{"compound": "Mg3TeSe2", "space_group": "Cc", "system": "(33-1) surface, ending in Mg over Mg2TeSe2 and, on the other side, ending in Mg2TeSe2 over Mg", "method": "r2SCAN+rVV10", "surface energy averaged over both terminations [J/m²]": 0.57, "azimuthally averaged mean surface stress (tensile > 0) [N/m]": 0.2}
{"compound": "3R β-CuSCN", "space_group": "R3m", "system": "(10-10) surface, ending in CuSCN over CuSCN", "method": "r²SCAN", "surface energy averaged over both terminations [J/m²]": 0.26, "occupied surface-state energy referenced to the valence band top [eV]": 0.22, "surface LUMO depth below the bulk conduction band minimum [eV]": 0.27, "azimuthally averaged mean surface stress (tensile > 0) [N/m]": -0.5}
{"compound": "Mo₆NbTa₂W₃(011) slab", "space_group": "Immm", "system": "outermost layer Nb, subsurface Mo and, on the other side, outermost layer Mo, subsurface W, Mo, Ta, Mo, W, Mo and Ta", "method": "r²SCAN", "surface energy averaged over both terminations [J/m²]": 3.53, "azimuthally averaged mean surface stress (tensile > 0) [N/m]": 2.9}
{"compound": "Mg₃PtY₃Zn₂(112̄0) slab", "space_group": "P6̄2m", "system": "outermost layer 2 Mg, subsurface PtZn₂ and, on the other side, outermost layer Mg, subsurface 2 Y", "method": "r²SCAN", "surface energy averaged over both terminations [J/m²]": 1.09, "azimuthally averaged mean surface stress (tensile > 0) [N/m]": 0.8}
{"compound": "Mn₁₂Tm(101) slab", "space_group": "I4̄m2", "system": "outermost layer half a plane of Mn, subsurface Mn and 2 Mn and, on the other side, outermost layer half a plane of Mn, subsurface TmMn₂", "method": "r²SCAN", "surface energy averaged over both terminations [J/m²]": 1.74, "azimuthally averaged mean surface stress (tensile > 0) [N/m]": 0.6}
{"compound": "B₂Rh₅Sc₃(100) slab", "space_group": "P4/mbm", "system": "outermost layer Sc, subsurface Rh and, on the other side, outermost layer B, subsurface Rh", "method": "r²SCAN", "surface energy averaged over both terminations [J/m²]": 2.27, "azimuthally averaged mean surface stress (tensile > 0) [N/m]": 1.3}
{"compound": "AlCs₆K₃Sb₄(0001) slab", "space_group": "P6₃/mmc", "system": "outermost layer half a plane of Cs, subsurface Sb and, on the other side, outermost layer half a plane of Cs, subsurface K₃AlSb₃", "method": "r2SCAN+rVV10", "surface energy averaged over both terminations [J/m²]": 0.38, "occupied surface-state energy referenced to the valence band top [eV]": 0.18, "surface LUMO depth below the bulk conduction band minimum [eV]": 0.63, "azimuthally averaged mean surface stress (tensile > 0) [N/m]": 0.2}
{"compound": "BaGa₂SiZn(101) slab", "space_group": "Imm2", "system": "outermost layer half a plane of Ba, subsurface Zn and, on the other side, outermost layer half a plane of Ba, subsurface Ga", "method": "r²SCAN", "surface energy averaged over both terminations [J/m²]": 0.83, "azimuthally averaged mean surface stress (tensile > 0) [N/m]": 1.4}
{"compound": "LiBa2OsO6", "space_group": "Fm-3m", "system": "(100) surface, ending in O over 2 Ba and, on the other side, ending in LiOsO4 over O", "method": "r²SCAN", "surface energy averaged over both terminations [J/m²]": 1.06, "azimuthally averaged mean surface stress (tensile > 0) [N/m]": 0.6}
{"compound": "AgAl₃Ca₃Ge₂(112̄1) slab", "space_group": "P6̄2m", "system": "outermost layer 2 Ge, subsurface 2 Ca and, on the other side, outermost layer AgAl, subsurface Ca", "method": "r²SCAN", "surface energy averaged over both terminations [J/m²]": 0.99, "azimuthally averaged mean surface stress (tensile > 0) [N/m]": 0.9}
{"compound": "Ag₂MgY₄Zn(101̄1) slab", "space_group": "R3̄m", "system": "outermost layer Y, subsurface Ag, Y and Zn and, on the other side, outermost layer Mg, subsurface Y", "method": "r²SCAN", "surface energy averaged over both terminations [J/m²]": 1.18, "azimuthally averaged mean surface stress (tensile > 0) [N/m]": 1.1}
{"compound": "C₄Ta₃Zr(101) slab", "space_group": "I4/mmm", "system": "outermost layer ZrC, subsurface TaC and, on the other side, outermost layer TaC, subsurface TaC and TaC", "method": "r²SCAN", "surface energy averaged over both terminations [J/m²]": 2.51, "azimuthally averaged mean surface stress (tensile > 0) [N/m]": 2.4}